| Compound | Space group | Method | Result |
|---|---|---|---|
| BaBiK | P63/mmc | r2SCAN+rVV10 | mean Bader charge on potassium atoms 0.70 e; mean Bader charge on barium atoms 1.20 e; mean Bader charge on bismuth atoms -1.90 e |
| B2 CoGa | Pm-3m | r2SCAN | d(log moment)/d(log volume) 2.67; inverse volume compressibility 183 GPa |
| Cu3Au4Zn2 | C2/m | r2SCAN | average interband ε₂ between 800 and 2500 nm 35 |
| F8GdLi2Sm | I-4 | r2SCAN | gap to the next-higher conduction band in the same spin channel 0.00 eV; energy offset to the CBM of the other spin channel 1.73 eV; effective hole mass 25 m0; valence-band density-of-states effective mass 16 m0; VB effective density of states at 300 K 1.6e+21 cm⁻³; splitting between the top valence band and the next same-spin band 0.01 eV |